First-principles data

r2SCAN meta-GGA predicts that monoclinic ScLiS2 (Pm) has a net moment of 0.0 μB/atom.